Calculated properties

monoclinic hafnium oxide, Zr_Hf-La_Hf associate, charge +1, spin 1, about C1 symmetry, nucleus: O with 1 Zr at 2.09 Å, 2 Hf at 2.11 to 2.25 Å and 1 O at 2.29 Å, 2.29 Å from the atom with the most spin
functional: HSE06
site-projected net spin of p character (PAW sphere): 0.373 electrons

θ-Al2O3 (C2/m), vacancy of O next to a vacancy of O, charge -1, spin 1/2, on the O site with 3 Al at a mean 1.83 Å and the O site with 3 Al at a mean 1.79 Å, about C1 symmetry, nucleus: O with 4 Al at 1.79 to 2.07 Å, 2.07 Å from the atom with the most spin
functional: HSE06
site-projected net spin of p character (PAW sphere): 0.019 electrons